We ran DFT-HSE06 on L12 TiPd3 (Pm-3m) (-3.6% uniaxial strain along [111], other dimensions held) and found that its computed band gap is 0.00 eV. We ran LAK on AgCs<sub>2</sub>Br<sub>7</sub> (I4/mmm, tetragonal) and found that its volume is 37.6 Å^3/atom. When SnMn<sub>8</sub> (I4/mmm, tetragonal) is calculated with DFT-r2SCAN, the density of electronic states g(E) within roughly 0.2 eV on either side of the Fermi level is 1.003 states/eV per atom. We ran DFT-r2SCAN on GaAlZnNiSc<sub>4</sub> (R3m, rhombohedral) and found that its volume is 18.2 Å^3/atom.